Calculated properties

When the band of the Si-O stretch of O bonded to Si and Sn (mixed with the Sn-O stretch of O bonded to Si and Sn; one mode per cell) at the reacting site after the step Sn-O-H* + HfCl4 → Sn-O-HfCl3* + HCl (earlier: SnCl4 binds at O-H and loses Cl as HCl, then H2O replaces the grafted group's Cl with OH, releasing HCl (three times)) on hydroxylated (101) face of α-cristobalite SiO2 with 4.9 OH nm⁻² present as single silanols (computational cell 1.6 nm² in area) is calculated with r2SCAN+rVV10 (remark: such values missed their lab check in r2SCAN+rVV10; the product may have lower forms), the harm. freq. is 1028 cm^-1 and the harmonic band position after H → D exchange is 1029 cm^-1.